Computed values

Within harmonic transition-state theory on RPBE//rev-vdW-DF2, the reaction SiH2OH* → SiH2* + OH* on Ru(0001) (remark: the barrier may be far too high, as the path may not begin at the reactant's lowest pose) is found to have a log₁₀(k_−1/s⁻¹), reverse step, per site with θ = 1 for each reacting adsorbate, T = 300 °C of 8.5. the conversion of adsorbed Ir(CH2CHCH2)(CO)3 and adsorbed oxygen into adsorbed Ir(CO)3 and adsorbed CH2CH(CH2)O on Ir(111) was studied in harmonic transition-state theory on RPBE//rev-vdW-DF2 (remark: the saddle is only one stage's, and another may be higher; the barrier may be far too high, as the path may not begin at the reactant's lowest pose; DFT didn't follow the whole path), where its log₁₀(k_−1/s⁻¹), reverse step, per site with θ = 1 for each reacting adsorbate, T = 300 °C equals -14.2.